Calculated properties

We ran GGA-PBEsol on the BaIrAs₂(001) surface in Cmcm (6.8 Å thick layer) and found that its work function is 3.4 eV.
When the CsAuF₆(112̄0) surface in R3̄ (11.9 Å thick layer) is calculated with WC (remark: doubtful: it includes the strain energy of another functional's geometry), the surface energy γ is 0.0 J m-2.
When the Ti₂Nb₃Ru₅(100) surface in C2/m (12.9 Å thick layer) is calculated with SevenNet-l3i5 (machine-learned potential), the surface energy γ is 1.5 J m-2.
When a neutral Cl vacancy in Li₂TlBiCl₆ in R3̄ (simulation box of 30 atoms) is calculated with r2SCAN meta-GGA, the total spin magnetic moment of the cell is 1 μ_B and the highest spin magnetic moment among all atomic sites is 0.373 μ_B.